DFT results

formula, space group, system, theory, remark, ionization potential [eV], experiment
In3Al2GaN6, Cm, "(010) surface, 5.0 Å film", PBE+D3, -, 5.0, -
Janus SnSSe, -, "2D form, 1L", r2SCAN+D3(BJ), doubtful, 6.3, -
ilmenite CdSnO3 (11-20), -, 8.2 Å thick layer, revPBE, -, 6.5, -
Cd2SSe, R3m, "(11-20) surface, 4.2 Å film", AM05, -, 5.9, -
O3-type NaCrS2 (11-20), -, 7.1 Å thick layer, r2SCAN+rVV10, -, 4.6, -
AlP, -, "(110)-oriented film, around 10 Å in thickness", r²SCAN, -, 6.0, -
InGa3S4, -, sheet, MS2, doubtful, 6.6, -
BiSbTe3, R3m, "sheet, 2 layers", HSE, doubtful, 5.1, -
corundum-type In2O3 (0001), -, 9.7 Å thick layer, r²SCAN, -, 6.8, In2O3 (Ia-3): ionisation energy 8.15 eV
Si2CGe (11-20), R3m, 3.4 Å thick layer, GGA-PBE, -, 4.8, -
Ga3Sb2P (0 1 0), Imm2, 12.5 Å thick layer, r²SCAN, -, 4.7, -
Os2P2NCl (0 1 0), Pc, 5.6 Å thick layer, HSE06@PBE, -, 5.3, -
KNaGeF6 (1 1 0), F-43m, 5.9 Å thick layer, revPBE+D3(BJ), -, 8.2, -
MgZnSe2 (11-20), P3m1, 6.2 Å thick layer, HSE06+D4, -, 6.6, -
theta-Al2O3 (0 0 1), -, 16.3 Å thick layer, LDA, -, 6.9, -
Li2SnF6, P-31m, "(10-10) surface, 8.7 Å film", RPBE, -, 8.5, -